First-principles data

hybrid DFT (HSE06) run on In₂BaS₂Se₂ (space group Cccm, No. 66), As_S, sublattice concentration 1/8 finished: computed widest gap near the Fermi level = 1.346 eV, computed gap between filled and empty levels = 1.346 eV, net spin moment of the cell = 1 μB, largest spin moment on one atom = 0.488 μB
DFT (LDA) run on Fe₄ZrSiGe (space group Cmmm, No. 65) (remark: doubtful: it includes the strain energy of another functional's geometry) finished: formation energy = -0.43 eV per atom
HISS run on Rb2NiS2 (space group Immm), (100) surface, 10.3 Å film finished: computed smallest direct gap = 1.248 eV
hybrid DFT (HSE06) run on Co₂Ti₃Si₃ (space group Cmcm, No. 63) finished: volume = 13.2 Å³ per atom
vdW-DF2 run on LaCa₃Ge₂ (space group Pmc2₁, No. 26), (110) surface, film thickness 12.7 Å finished: density of states within about 0.2 eV of the Fermi level = 0.511 states/eV per atom
DFT (LDA) run on Ca₆S₅ (space group C2/m, No. 12), N_S (site 3 of 3), sublattice concentration 1/15 (remark: doubtful: it includes the strain energy of another functional's geometry) finished: substitution energy = 2.00 eV
DFT (r2SCAN) run on Cu₂Pt₃Fe (space group Cmmm, No. 65) finished: formation energy = -0.26 eV per atom
hybrid DFT (HSE06) run on Si₅C₇ (space group Pmm2, No. 25), V_Si[0] (site 2 of 5), 48-atom supercell finished: density of states within about 0.4 eV of the Fermi level = 0.002 states/eV per atom